r2SCAN+rVV10 gives SrGaAlSe4 [P4/nbm] (at 600 K) an intragrain lattice thermal conductivity along a for a grain size of 100 nm of 0.87 W m⁻¹ K⁻¹, a phonon thermal conductivity in the b direction inside one 100 nm grain of 0.87 W m⁻¹ K⁻¹ and an intragranular κ_lat along the c axis (grain size 100 nm) of 1.8 W m⁻¹ K⁻¹.
r2SCAN+rVV10 gives α-manganese monotelluride (at 300 K) an intragrain lattice thermal conductivity along a for a grain size of 100 nm of 1.5 W m⁻¹ K⁻¹, a phonon thermal conductivity in the b direction inside one 100 nm grain of 1.5 W m⁻¹ K⁻¹ and an intragranular κ_lat along the c axis (grain size 100 nm) of 2.3 W m⁻¹ K⁻¹.
r²SCAN gives Mg2ZnF6 [P-3m1, #164] (at 300 K) an intragrain lattice thermal conductivity along a for a grain size of 100 nm of 3.5 W m⁻¹ K⁻¹, a phonon thermal conductivity in the b direction inside one 100 nm grain of 3.5 W m⁻¹ K⁻¹ and an intragranular κ_lat along the c axis (grain size 100 nm) of 2.7 W m⁻¹ K⁻¹.
r²SCAN gives AgCu2F6 [C2/m, #12] (at 300 K) an intragrain lattice thermal conductivity along a for a grain size of 100 nm of 2.1 W m⁻¹ K⁻¹, a phonon thermal conductivity in the b direction inside one 100 nm grain of 2.5 W m⁻¹ K⁻¹ and an intragranular κ_lat along the c axis (grain size 100 nm) of 1.5 W m⁻¹ K⁻¹.
r²SCAN gives K2Zr(IO3)6 [R-3, #148] (at 600 K) an intragrain lattice thermal conductivity along a for a grain size of 100 nm of 0.90 W m⁻¹ K⁻¹, a phonon thermal conductivity in the b direction inside one 100 nm grain of 0.90 W m⁻¹ K⁻¹ and an intragranular κ_lat along the c axis (grain size 100 nm) of 0.85 W m⁻¹ K⁻¹.
r2SCAN+rVV10 gives WMoTeSeS2 [P3m1, #156] (at 300 K) (remark: metallic, and in good metals electrons carry most of the heat; the lattice part leaves out scattering by electrons, so may be too high) an intragrain lattice thermal conductivity along a for a grain size of 100 nm of 26 W m⁻¹ K⁻¹, a phonon thermal conductivity in the b direction inside one 100 nm grain of 26 W m⁻¹ K⁻¹ and an intragranular κ_lat along the c axis (grain size 100 nm) of 0.22 W m⁻¹ K⁻¹.
r2SCAN+U gives Lu2Co(SO4)2(TeO3)2 [P-1, #2] (at 600 K) an intragrain lattice thermal conductivity along a for a grain size of 100 nm of 1.4 W m⁻¹ K⁻¹, a phonon thermal conductivity in the b direction inside one 100 nm grain of 0.91 W m⁻¹ K⁻¹ and an intragranular κ_lat along the c axis (grain size 100 nm) of 0.98 W m⁻¹ K⁻¹.
r2SCAN+U predicts that maricite-type sodium iron(II) phosphate (at 300 K) has an intragrain lattice thermal conductivity along a for a grain size of 100 nm of 1.6 W m⁻¹ K⁻¹, a phonon thermal conductivity in the b direction inside one 100 nm grain of 1.7 W m⁻¹ K⁻¹ and an intragranular κ_lat along the c axis (grain size 100 nm) of 1.6 W m⁻¹ K⁻¹.
r²SCAN predicts that CdZn4Se4S [Imm2] (at 300 K) has an intragrain lattice thermal conductivity along a for a grain size of 100 nm of 5.3 W m⁻¹ K⁻¹, a phonon thermal conductivity in the b direction inside one 100 nm grain of 3.1 W m⁻¹ K⁻¹ and an intragranular κ_lat along the c axis (grain size 100 nm) of 4.0 W m⁻¹ K⁻¹.
r2SCAN+rVV10 gives Rb6O2Se [P31m] (at 300 K) an intragrain lattice thermal conductivity along a for a grain size of 100 nm of 0.74 W m⁻¹ K⁻¹, a phonon thermal conductivity in the b direction inside one 100 nm grain of 0.74 W m⁻¹ K⁻¹ and an intragranular κ_lat along the c axis (grain size 100 nm) of 0.36 W m⁻¹ K⁻¹.
r2SCAN+rVV10 predicts that SrCa5Te6 [C2/m, #12] (at 600 K) has an intragrain lattice thermal conductivity along a for a grain size of 100 nm of 2.4 W m⁻¹ K⁻¹, a phonon thermal conductivity in the b direction inside one 100 nm grain of 2.2 W m⁻¹ K⁻¹ and an intragranular κ_lat along the c axis (grain size 100 nm) of 2.4 W m⁻¹ K⁻¹.
r²SCAN gives monoclinic ruthenium tetraphosphide (at 600 K) an intragrain lattice thermal conductivity along a for a grain size of 100 nm of 6.4 W m⁻¹ K⁻¹, a phonon thermal conductivity in the b direction inside one 100 nm grain of 6.4 W m⁻¹ K⁻¹ and an intragranular κ_lat along the c axis (grain size 100 nm) of 7.4 W m⁻¹ K⁻¹.
r²SCAN gives wurtzite boron monophosphide [P63mc, #186] (at 600 K) an intragrain lattice thermal conductivity along a for a grain size of 100 nm of 66 W m⁻¹ K⁻¹, a phonon thermal conductivity in the b direction inside one 100 nm grain of 66 W m⁻¹ K⁻¹ and an intragranular κ_lat along the c axis (grain size 100 nm) of 54 W m⁻¹ K⁻¹.
r²SCAN predicts that AgMnCrS4 [Imma, #74] (at 600 K) (remark: metallic, and in good metals electrons carry most of the heat; the lattice part leaves out scattering by electrons, so may be too high) has an intragrain lattice thermal conductivity along a for a grain size of 100 nm of 1.9 W m⁻¹ K⁻¹, a phonon thermal conductivity in the b direction inside one 100 nm grain of 2.2 W m⁻¹ K⁻¹ and an intragranular κ_lat along the c axis (grain size 100 nm) of 2.1 W m⁻¹ K⁻¹.
r²SCAN predicts that Ag2InGaS4 [I-4] (at 300 K) has an intragrain lattice thermal conductivity along a for a grain size of 100 nm of 0.67 W m⁻¹ K⁻¹, a phonon thermal conductivity in the b direction inside one 100 nm grain of 0.67 W m⁻¹ K⁻¹ and an intragranular κ_lat along the c axis (grain size 100 nm) of 0.60 W m⁻¹ K⁻¹.
r2SCAN+U predicts that BaCr(AsO4)2 [C2/m, #12] (at 600 K) has an intragrain lattice thermal conductivity along a for a grain size of 100 nm of 1.4 W m⁻¹ K⁻¹, a phonon thermal conductivity in the b direction inside one 100 nm grain of 2.0 W m⁻¹ K⁻¹ and an intragranular κ_lat along the c axis (grain size 100 nm) of 0.92 W m⁻¹ K⁻¹.